Formula  Symmetry  System  Theory  Remark  Result
B3 beryllium telluride  -  Ge-on-Te substitution (GeTe), 1/27 substitution  DFT (r2SCAN)  -  M_tot per cell 2 μ_B; maximum local spin moment 0.403 μ_B
V3WMo4  #123  neutral vanadium vacancy defect (Va_V) (site 2 of 3), 32-atom supercell  DFT (r2SCAN)  -  average outward movement of the atoms coordinating the defect site -0.042 angstrom; largest host-atom relaxation distance 0.042 angstrom
Pb2CdSn2S5  R-3m  (11-20) surface, 4.1 Å film  DFT (r2SCAN)  -  ionization energy 5.0 eV
MoPt6Ni5  #65  neutral antisite Pt on the Ni sublattice (PtNi) (site 3 of 3), 36-atom supercell  r2SCAN+rVV10  -  DOS within ~0.4 eV of EF 0.925 states/eV per atom; spin polarization near the Fermi level -40.30 %; M_tot per cell 12.04 μ_B; maximum local spin moment 0.880 μ_B
RhIn2  Fm-3m  (111) surface, 14.5 Å film  LDA+SOC  -  workfunction 4.3 eV
Hf5C4N  #12  Mo-on-Hf substitution (MoHf) (site 1 of 3), 1/15 substitution  r2SCAN+D3(BJ)  -  DOS within ~0.4 eV of EF 0.183 states/eV per atom
Sc2ZrNiAu2Al3  -  (010) slab, film thickness ca. 12 Å, Miller–Bravais indices {10-10} in the underlying hexagonal lattice  DFT-PBEsol  -  computed bandgap energy 0.0 eV
Y3Fe4Ga4(001) surface  #217  thickness t = 7.3 Å  PBEsol+DMFT  -  computed bandgap energy 0.0 eV
Ca2AlF8(100) surface  #12  thickness t = 13.1 Å  HISS  -  computed bandgap energy 0.0 eV
HfZrV4  #216  neutral antisite Zr on the vanadium sublattice (Zr_V), 24-atom supercell  DFT (LDA)  -  DOS within ~0.4 eV of EF 1.720 states/eV per atom
W2VSnS8  #8  Ta-on-W substitution (Ta_W) (site 1 of 2), 1/4 substitution  r2SCAN+rVV10  -  DOS within ~0.4 eV of EF 0.357 states/eV per atom; spin polarization near the Fermi level -20.57 %; M_tot per cell 2.566 μ_B; maximum local spin moment 1.253 μ_B
MgYSn2  I4/mmm  -  DFT (LDA)  doubtful: it includes the strain energy of another functional's geometry  formation enthalpy -0.5 eV/atom